Within DFT-r2SCAN, Mn<sub>2</sub>ReCdGe<sub>2</sub> (Cccm) is found to have an incompressibility of 111 GPa. Within DFT (LDA), Ba<sub>Rb</sub> (9-fold site) in RbBr<sub>4</sub> (P1) (1 in 6) (remark: doubtful: it includes the strain energy of another functional's geometry) is found to have a substitution energy E<sub>sub</sub> of -2.16 eV.